Computed values

BaAl$_{2}$ZrO$_{6}$ (space group P4/mmm) by r²SCAN (remark: doubtful) -> orientationally averaged effective hole mass (harmonic average) 1.877 m_0
InAl$_{3}$Sb$_{2}$As$_{2}$ (space group R3m) by HSE -> computed band gap 0.36 eV